Simulation summary

Crystal, Symmetry, Case, Functional, Remark, Result
InGa5Al4P6Sb4, Cm, -, PET-OMat-S (machine-learned potential), -, volume 24.9 Å³/atom
Al5Pt4Rh, P4/m, "(110) surface plane, d_slab = 9.5 Å", GGA-PBEsol, -, work function 4.59 eV
AuSrP, P-6m2, "(11-20) surface plane, d_slab = 4.3 Å", HSE, -, calculated smallest direct gap 0.770 eV
HfTa2Zr3GaBi2, Amm2, -, LDA, doubtful: the reference from which the result counts may be unsound, energy of mixing from Hf3Zr3GaBi2 and Ta3Zr3GaBi2 in the P-62m structure -2.188 meV/atom
AlCdSbS, R3m, "(11-20) surface plane, d_slab = 6.4 Å", r²SCAN, -, electron affinity 4.09 eV
ZnCs4As2, R-3m, "(11-20) surface plane, d_slab = 9.2 Å", GGA-PBEsol, -, calculated smallest direct gap 0.514 eV
Cu5AgCo, P1, "Fe incorporated on the Cu sublattice (next to 1 Ag, 1 Co and 10 Cu), 1 of 20 replaced", GGA-PBEsol, doubtful, density of states within about 0.4 eV of the Fermi level 0.702 states/eV per atom; largest spin moment on one atom 2.684 μB
B2 uranium antimonide, -, "(110) surface plane, d_slab = 15.6 Å", rVV10, -, density of states within about 0.2 eV of the Fermi level 1.589 states/eV per atom; spin polarisation near the Fermi level 83.10 %; largest spin moment on one atom 2.626 μB
Ag6Au2Mn, C2/m, "(001) surface plane, d_slab = 6.0 Å", r²SCAN, doubtful, density of states within about 0.2 eV of the Fermi level 0.412 states/eV per atom; spin polarisation near the Fermi level -16.56 %
Hf2TiGeO8, Pmmm, "Nb substituting for Ti, 1 in 4", r²SCAN, -, substitution energy 1.66 eV
Ni2Cr, I4/mmm, "(001) surface plane, d_slab = 21.3 Å", LDA, -, density of states within about 0.2 eV of the Fermi level 1.124 states/eV per atom
CaCs2F4, I4/mmm, "(001) surface plane, d_slab = 7.4 Å", GGA-PBEsol, -, surface energy 0.14 J/m2